First-principles data

gas-phase dissociative electron attachment e⁻ + WHEt5 → WEt5⁻ (rearranged) + H by B2GP-PLYP-D3(BJ)//ωB97X-D3(BJ) (remark: not checked against measurements) => thermochemical threshold energy at 0 K 1.35 eV
short-circuited metal-ferroelectric-metal capacitor with (001)-oriented Pca21 Hf₀.₅Zr₀.₅O₂ and RuAl(110) electrodes, 8 cation planes thick, ordered alloy, CsCl-type RuAl strained to fit the film, abrupt single-domain model, polarization counted from cubic fluorite, with 1/2 O removed and 1/2 F added for each outermost cation at its top interface, polarized toward the top interface, at the interface that the polarization points toward by r²SCAN+rVV10 (remark: not checked against measurements; the film reconstructed here) => areal density of contacts from the film's Zr to the electrode's Al 7.6 per nm², shortest length of contacts from the film's Zr to the electrode's Al 2.86 Å, mean length of contacts from the film's Zr to the electrode's Al 3.23 Å, areal density of contacts from the film's Hf to the electrode's Al 5.0 per nm², shortest length of contacts from the film's Hf to the electrode's Al 2.88 Å, mean length of contacts from the film's Hf to the electrode's Al 3.05 Å
crystalline InGaZnO₄ (R3m) containing 7.7×10²⁰ cm⁻³ of substitutional Y on 6.25% of the Zn positions, crystal with Ga and Zn in separate layers, periodic array of neutral dopants, at the undoped r2SCAN lattice, no spin-orbit coupling by r2SCAN meta-GGA (remark: not checked against measurements) => Fermi level above the conduction band edge (undoped host with as many electrons in rigid bands) 1.000 eV, density of states at the Fermi level (undoped host with as many electrons in rigid bands) 1.5e+21 per eV per cm³
reaction Hf(MeCp)2(NH2)* → Hf(MeCp)(NH2)* + (MeCp)* on Hf/N-terminated HfN(100) by RPBE//rev-vdW-DF2 (remark: only an estimate, as no saddle converged) => activation barrier from the adsorbed reactant 0.13 eV
osmium monosilicide (Pm3̄m), free-standing [100] NW (diameter 0.47 nm), 4 atoms per repeat, as Os2Si2, 300 K, current along the wire by PBEsol + non-self-consistent spin-orbit coupling on rescaled r²SCAN geometries (remark: not checked against measurements; run without spin, though it may be magnetic) => ballistic conductance (Fermi level shifted by -0.2 eV) 2.51 G₀, ballistic conductance (Fermi level shifted by -0.1 eV) 2.07 G₀, ballistic conductance (Fermi level shifted by +0.1 eV) 3.95 G₀, ballistic conductance (Fermi level shifted by +0.2 eV) 4.25 G₀
InGaZnO4 (P2/m), Hf on In's site next to a vacancy of Ga, with its cations ordered, on the In site with 6 O neighbours at a mean 2.19 Å, net spin 2 μB at charge 0 and 1 μB at charge -1 by HISS (remark: one charge is never the lowest (negative U); such values missed their lab check) => vertical emission energy if radiative (electron capture at charge 0) 0.96 eV, vertical photoionization energy (electron release from charge -1) 3.58 eV, vertical emission energy if radiative (hole capture at charge -1) 0.46 eV, vertical photoionization energy (hole release from charge 0) 3.08 eV
monoclinic zirconia (P2₁/c), N dopant on an O site paired with a Ti dopant on a Zr site, charge +2, spin 1/2, on the O site with 3 Zr at a mean 2.09 Å, about C1 symmetry, nucleus: N with 1 O at 1.36 Å, 1 Ti at 2.02 Å and 1 Zr at 2.37 Å, part of the defect and with the most spin by r²SCAN on HSE06 geometries => quadrupole coupling eQVzz/h of ¹⁴N -5.75 MHz, net spin on the atom (in its Voronoi cell) 0.770 electrons
substitutional Au on the Ta site in amorphous Ta₄N, mean over sites by PBEsol on r²SCAN geometries (remark: not checked against measurements; a learned potential made the glass; some hops differ from the host atom's; only 2 sites gave a value; sites were chosen for an easy hop of the host's atom) => binding energy to a neighbouring Ta vacancy (positive if they attract) -0.02 eV, activation energy of the vacancy hop relative to Ta's own (barrier difference less binding) 0.32 eV
surface formed when 9.4 F atoms per nm² are added to clean Ge(100) with p(2×2) dimer buckling, recoil ejection of F from the surface, kick along the outward normal to the F atom, which has 1 F-Ge bond to the surface and is outermost, 1.28 nm² cell at 0 K by r²SCAN molecular dynamics (remark: this method missed its lab check on differences between elements' cohesive energies) => threshold recoil energy 5.32 eV, ratio of the threshold recoil energy to the frozen-atom removal energy 1.07
H-terminated Si(100)-(2×1) (one H per dimer atom), band of the rock of CH3 bonded to O (mixed with the O-C stretch of CH3 bonded to O; 7 modes per cell) at the reacting site after the step Si-H* + Hf(OMe)4 → Si-Hf(OMe)3* + MeOH, 1.2 nm² cell by rev-vdW-DF2 (remark: not checked against measurements; the product may have lower forms) => infrared intensity (per cell, field normal to the surface) 6.1 km/mol
Cl_Si at the coincidence-site interface between C54 TiSi₂(001) and TiN(111) terminated by N, substituting on the most compressed Si site, one solute atom per 1.38 nm², matched at 7:19 surface cells, rotated by 4.2°, TiN strained by -3.1% and -3.6%, with a the shortest axis and c the longest by r2SCAN meta-GGA (remark: not checked against measurements; an idealized interface, with no sites tried inside the TiN; may depend strongly on the coverage; the solute relaxes over 1 Å off that site) => segregation energy from a substitutional site in bulk TiSi2 (negative if bound) -0.09 eV
ordered Mg₀.₅Zn₀.₅O (Pmc2₁), Cu dopant on a Mg site, an ordered alloy by r²SCAN with HSE06 band edges (remark: this method missed its lab check on levels) => zero phonon line (electron capture at charge +1) 2.57 eV, relaxation energy (electron capture at charge +1) 0.68 eV, mean phonon energy (electron capture at charge +1) 62 meV, lower bound on the Huang Rhys factor (electron capture at charge +1) 11.0, classical barrier to nonradiative capture (electron capture at charge +1) 1.32 eV, emission width at 300 K (electron capture at charge +1) 0.53 eV
Zn₂SnO₄ (P₄₁₂₂) with a 1.56% Cl fraction on the O sublattice (7.7×10²⁰ cm⁻³), periodic array of neutral dopants, site beside 3 Zn and 1 Sn, at the undoped r2SCAN lattice, no spin-orbit coupling by LAK on r²SCAN geometries (remark: the same calculation in HSE06 missed its lab check) => Fermi level above the valence band edge 3.231 eV, rise of the absorption edge 0.960 eV, optical effective mass of the electrons 0.403 m_e, unscreened plasma energy 1.63 eV
hexagonal boron nitride, B-on-N antisite paired with a B-on-N antisite, at the measured lattice, charge -1, spin 1/2, about Cs symmetry, nucleus: N with 3 B at 1.38 to 1.43 Å, 2.53 Å from the atom with the most spin by r²SCAN on HSE06 geometries => quadrupole coupling eQVzz/h of ¹⁴N 1.01 MHz, net spin on the atom (in its Voronoi cell) -0.002 electrons
F on N's site with added H near the interface of Al2O3 on GaN(0001), 4.7 Å into the GaN from interface 1, the Ga face, (0001), of GaN against Al2O3 by HSE06 hybrid DFT (remark: one site in one model; shallow levels aren't counted; its depth differs with its charge) => stable charge with the Fermi level at the VBM of GaN 3 e, stable charge with the Fermi level at the CBM of GaN 1 e
hexagonal germanium dioxide, Y dopant on a Ge site, charge 0, spin 1/2, about C1 symmetry, nucleus: Y with 6 O at 2.04 to 3.05 Å, part of the defect, 2.48 Å from the atom with the most spin by DD-PBE0 on HSE06 geometries (remark: a lower, rearranged state exists; the isotropic part lacks core polarization) => isotropic ⁸⁹Y hyperfine coupling a 4.83 MHz, axial ⁸⁹Y hyperfine coupling b (A∥ = a + 2b) 0.07 MHz